First-principles data

With optB88-vdW on rev-vdW-DF2 geometries, we obtain for an ordered monolayer of the phosphonic acid C12H27O3P (R-PO(OH)2 → RPO3* + H2, R = dodecyl) on pristine Cu(111) (coverage 4.55 molecules nm⁻², 1 per surface cell) (remark: not checked against measurements; noisy by about 0.05 eV) a surface work function prior to functionalisation of 5.09 eV.

With GGA-PBEsol, we obtain for H atoms randomly occupying interstitial sites in Al2Cu (space group I4/mcm) (c = 11.9/100 per lattice site) a typical nearest-neighbor distance d(H–H) of 3.52 Å, a typical interatomic distance from hydrogen to the closest copper atom of 3.18 Å, a typical interatomic distance from hydrogen to the closest aluminum atom of 1.69 Å, a typical nearest-neighbor distance d(Cu–Cu) of 2.48 Å, a typical interatomic distance from copper to the closest aluminum atom of 2.49 Å and a typical nearest-neighbor distance d(Al–Al) of 2.74 Å.

Calculations on a Ga atom (neighbours O at 1.83, 1.86 and 1.86 Å; H at 1.63 Å; nearest metal Zn at 2.90 Å; 1.63 Å from the defect) at an O vacancy holding one H (charge +1; as H on metal; the missing O was bonded to 2 In, 1 Ga and 1 Zn; nearest metals Ga at 1.8 Å, In at 2.2 Å, In at 2.3 Å, Zn at 2.4 Å and In at 3.6 Å) in amorphous InGaZnO4 (cooled at 270 K/ps) with HSE06 on r2SCAN geometries (remark: such values missed their lab check; a learned potential made the glass) yield a ⁷¹Ga NMR quadrupolar coupling parameter C_Q of 15.1 MHz and a η (EFG) of 0.58.

With GGA-PBEsol, we obtain for wurtzite GaN with 16.7% Zn and 16.7% Zr on the cation sublattice (film orientation (0001), -2% biaxial strain, single quasi-random Ga32Zn8Zr8N48 supercell, mono-domain) (remark: not checked against measurements) a piezoelectric tensor element e33 of 1.17 C m⁻², a piezoelectric tensor element e31 of -0.66 C m⁻², a piezoelectric tensor element e15 of -0.40 C m⁻² and a clamped-film piezoelectric coefficient e31,f of -1.13 C m⁻².

Calculations on an O atom (bonded to 1 In, 1 Ga and 1 Zn; 2.81 Å from the defect) at interstitial H (charge -1; as H on metal; nearest metals Ga at 1.6 Å, In at 2.2 Å, Zn at 2.5 Å, In at 3.4 Å and Ga at 3.5 Å) in amorphous mixed oxide of indium, gallium and zinc in the atomic proportions 1:1:4 with r²SCAN (remark: not checked against measurements; a learned potential made the glass; usually not the lowest form at this charge; includes a lasting rearrangement of the glass; without the cell's charged background, about 0.2 eV higher per unit of positive charge; with the core hole its sign may differ) yield an O 1s XPS binding energy shift (initial-state approximation) referenced to the mean of all O sites in the defect-free film of -0.28 eV and an initial-state chemical shift of the O 1s XPS binding energy from the same atom's defect-free value of 0.04 eV.

Calculations on OH adsorbed on Si-terminated NiSi2(111) with rev-vdW-DF2 (remark: this method missed its lab check) yield a formation energy ΔEf with respect to gaseous H2O and H2 of -1.14 eV.

Calculations on one impact of a neutral 5 eV H atom on bare Ru(0001) surface (normally incident on a substrate at 0 K, aimed 0.1 Å off the outermost ruthenium atom, along a line 0.10 Å from top-layer ruthenium and 1.48 Å from ruthenium 2.0 Å beneath the top, depths from the outermost substrate atom, negative on the vacuum side) with r2SCAN molecular dynamics (remark: one trajectory, not a mean; leaves out the loss to the electrons, which may be larger) yield a ΔE_pot(t = 0.3 fs) of -0.38 eV, a ΔE_pot(t = 2.2 fs) of -1.66 eV, a ΔE_pot(t = 3.9 fs) of -2.52 eV, a ΔE_pot(t = 5.8 fs) of 4.93 eV, a ΔE_pot(t = 6.7 fs) of 1.43 eV and a ΔE_pot(t = 8.5 fs) of -2.46 eV.

Calculations on CO2 on hydroxyl-covered rutile SnO2 (110) with μ1-OH and bridging OH densities of 4.7 and 4.7 nm⁻², respectively (undissociated, 0.78 molecules/nm²) with ωB97M-V//r2SCAN+rVV10 (remark: not checked against measurements; depends on the slab's thickness) yield an electronic adsorption energy ΔE_ads, exothermic negative of -0.32 eV.

Calculations on an ordered monolayer of the thiol C12H26S (R-SH → RS* + ½ H2, R = dodecyl) on pristine Pt(111) (coverage 4.28 molecules nm⁻², 2 per surface cell) with optB88-vdW on rev-vdW-DF2 geometries (remark: this kind of calculation missed its lab check; such changes were mostly too negative; noisy by about 0.05 eV) yield a change in work function after coating (Δφ) of -2.17 eV.

Calculations on the gas-phase reaction SiH3I → SiH2 + HI with ωB97M(2)//PBE0-D3(BJ) (remark: not checked against measurements; the saddle lies below the separated products) yield a ΔH‡_298K for a single step of 286.0 kJ/mol.

Calculations on the fcc iridium (111) junction containing 6.9 carbon atoms per square nanometre at the interface (stack given from the bottom upwards, close-packed rows parallel, two leads in alignment) with GGA-PBEsol (remark: the same calculation in r2SCAN missed its lab check; an idealized interface) yield a W_sep at the weakest cut of 3.88 J m-2.

With transition-state theory on r2SCAN+rVV10, we obtain for the reaction O-[C5H13O2Si]* + Hf(NMe2)4 → O-Hf(NMe2)3* + [C5H13O2Si]NMe2 (Hf(NMe2)4 = tetrakis(dimethylamido)hafnium) at a full inhibitor layer of trimethoxy(propyl)silane (bound by Si(nPr)(OMe)3 + H* → SiC5H13O2* + CH4O; 2.8 per nm²), less one molecule per cell, on amorphous SiO2 with 4.1×10¹⁴ OH/cm² (1.45 nm² supercell, gas pressure 10 Pa) (remark: not checked against measurements; an unconfirmed saddle; one patch of a glass that a learned potential made; the slab has a lower form; with estimated vibrations) a log10(r_net / s⁻¹) per site at 150 °C, competing reactions neglected of -19.2, a log10(r_net / s⁻¹) per site at 250 °C, competing reactions neglected of -16.4 and a log10(r_net / s⁻¹) per site at 350 °C, competing reactions neglected of -14.4.

Calculations on the gas-phase dissociative electron attachment e⁻ + Si(NMe2)3(OEt) → Si(NMe2)2(OEt) + NMe2⁻ with B2GP-PLYP-D3(BJ)//ωB97X-D3(BJ) (remark: not checked against measurements) yield a thermochemical reaction threshold ΔE(0 K) of 3.80 eV.

Calculations on P6_3mc ZnO ((0001) thin film, in-plane biaxial strain +1%, homogeneous ferroelectric switching along the path through the planar h-BN-like configuration) with r²SCAN (remark: the same calculation in r2SCAN+rVV10 missed its lab check; real films switch at far lower fields) yield an Ec (intrinsic, max. path slope, forward) of 23.5 MV/cm and an intrinsic Ec from the steepest slope of the path (backward) of 23.5 MV/cm.

With rev-vdW-DF2, we obtain for CH3F* → CH3* + F* on Al/Ni-terminated NiAl(110) a breaking C-F bond distance at the TS of 1.98 Å, a magnitude of the imaginary vibrational wavenumber at the saddle point, slab kept rigid of 371 cm⁻¹, a transition-state net Bader charge of the adsorbate of -0.49 e and a zero-point energy correction to the forward activation energy of -0.12 eV.

Calculations on an extra Ag atom in hydrogenated amorphous silicon, with 10% H (charge 0, mean over cells) with r²SCAN (remark: a learned potential made the glass; charge or spin leaves the guest in some cells; a saddle is unconfirmed) yield a M_tot (migration transition state) of 1 Bohr magnetons, a dNN(Ag) at the migration transition state of 2.47 Å and a strain energy of the glass at the transition state of migration of 0.56 eV.

With r2SCAN+rVV10, we obtain for an unsupported (010) nanosheet comprising 6 cationic layers of antipolar Pbca-Hf0.5Zr0.5O2 (Miller indices referred to a 10.0 × 5.2 × 5.1 Å cell, alternating Hf and Zr planes, 5 H2O adsorbed per 51 Å² cell on each surface) (remark: not checked against measurements; some molecules are loosely bound and turn easily; sensitive to the arrangement of H) a mean Bader charge of H2O bound to no cations (at the face with the lower vacuum level) of -0.02 e.

With B2GP-PLYP-D3(BJ)//ωB97X-D3(BJ), we obtain for the reaction Ta(OH)4(g) + e⁻ → Ta(OH)3⁺(g) + OH⁻(g) + e⁻ (remark: not checked against measurements) a thermochemical reaction threshold ΔE(0 K) of 8.92 eV.

Calculations on an O atom (bonded to 2 In and 1 Ga; 3.39 Å from the defect) at interstitial H (charge -1; as H on metal; nearest metals Ga at 1.6 Å, Ga at 2.5 Å, In at 2.7 Å, Ga at 2.9 Å and Ga at 3.4 Å) in amorphous mixed oxide of indium, gallium and zinc in the atomic proportions 1:4:1 with r²SCAN (remark: not checked against measurements; a learned potential made the glass; usually not the lowest form at this charge; without the cell's charged background, about 0.2 eV higher per unit of positive charge; with the core hole its sign may differ) yield an O 1s XPS binding energy shift (initial-state approximation) referenced to the mean of all O sites in the defect-free film of -0.54 eV and an initial-state chemical shift of the O 1s XPS binding energy from the same atom's defect-free value of -0.01 eV.

With scalar-relativistic r2SCAN, we obtain for an isolated pair of neutral Ga and In atoms (lowest electronic state found, relative to the separate atoms) (remark: not checked against measurements) an interaction energy at a separation of 2.2 Å of -0.748 eV and an interaction energy at a separation of 2.4 Å of -1.278 eV.

With rev-vdW-DF2, we obtain for the formation of NH2* and adsorbed atomic carbon from CNH2* on silicon-terminated IrSi(011) in the b < a < c cell setting a breaking C-N bond distance at the TS of 2.02 Å, a magnitude of the imaginary vibrational wavenumber at the saddle point, slab kept rigid of 304 cm⁻¹, a transition-state net Bader charge of the adsorbate of -0.75 e and a zero-point energy correction to the forward activation energy of -0.08 eV.

With HSE06-D3//r2SCAN+rVV10, we obtain for AlMe3 adsorbed on bare Si(111), with adatoms and rest atoms (2×2) (coverage 0.65 per nm², reacted: split into AlC2H6 (on Si) and CH3 (on Si), 1 Al-C bond opened) (remark: the same calculation in r2SCAN+rVV10 missed its lab check; counts from the monomer, though the vapour can be largely dimers; other products may be lower) an energy of reactive adsorption from the gas phase, negative for exothermic adsorption of -2.65 eV.

With HSE06 on r2SCAN geometries, we obtain for Ru migration by the vacancy mechanism in NbN (space group P-6m2) (on Nb's site, paired with a vacancy of Nb) (remark: not checked against measurements; a hybrid on so coarse a k-mesh is unreliable in a metal; activation energies built on it missed their lab check) an Em in the (001) plane of 2.92 eV.

Calculations on perovskite BaTiO3 with 1 Sn for Ti in 8 formula units (stress-free, space group R3m) with r2SCAN+rVV10 (remark: not checked against measurements) yield a mean barium–ligand distance of 2.841 Å, a shortest bond distance involving barium of 2.768 Å, an effective coordination number of Ba of 11.9, a maximum displacement d_max of Ba from its ideal site of 0.10 Å, a mean titanium–ligand distance of 1.949 Å and a shortest bond distance involving titanium of 1.866 Å.